Computed values

1. (HF)2(HBr)(NH2F): B3LYP-D3(BJ) maximum H–F bond elongation 7.21 pm